Q: What does HSE06 on r2SCAN geometries give for an O atom (neighbours Ga at 1.78 Å (which has 4 O), Ga at 1.82 Å (4 O); 2.51 Å from the defect) at an O vacancy with two H 3.8 and 4.0 Å away (charge +1; as unbonded H and H on metal; the missing O was bonded to 3 Ga; the metals nearest to the vacant site are Ga at 1.7 Å, Ga at 2.1 Å, Ga at 2.5 Å, Ga at 3.0 Å and Ga at 3.4 Å) in amorphous gallium zinc oxide with an atomic Ga:Zn ratio of 5:1 (remark: a learned potential made the glass; this form is never the stable one in HSE06)?
A: The A_iso(¹⁷O) is -8.2 MHz, the ¹⁷O hyperfine coupling Axx (smallest-magnitude principal value) is 4.1 MHz, the oxygen-17 principal hyperfine parameter A of intermediate magnitude is 4.6 MHz and the principal value of A(¹⁷O) with the largest magnitude is -33.2 MHz.